DFT results

Compound; Case; Method; Remark; ⁷¹Ga quadrupole coupling constant (C_Q) [MHz]; EFG tensor asymmetry
amorphous InGaZnO4; "Ga atom (bonded to 4 O; 3.91 Å from the defect) (the higher in coupling of 2 such) at an O vacancy (charge 0; the missing O was bonded to 2 Ga and 1 Zn; nearest metals Ga at 1.6 Å, Ga at 1.6 Å, Zn at 2.0 Å, Zn at 3.8 Å and In at 3.8 Å)"; DFT-r2SCAN; "such values missed their lab check; a learned potential made the glass"; 11.5; 0.32